Formula & System & Theory & Remark & Change in the barrier to electrons at the gate electrode (positive when the effective work function goes up) [eV] \\
\hline
La replacing Hf in the TiN(001)/m-HfO$_{2}$(010)/TiN(001) stack with 3.7 additional O per square nanometre & 2.8 Å from the electrode's outer plane at interface 1, at a site bonded to 6 O, 9.4×10¹³ per cm² & PBEsol & one site in one model; only its sign was checked against measurements & 0.23 \\